Computed values

We ran WC on Ru2RhAl3 in P-3m1 (remark: doubtful: it includes the strain energy of another functional's geometry) and found that its energy of mixing from RuAl and RhAl in the Pm-3m structure is -26.05 meV/atom.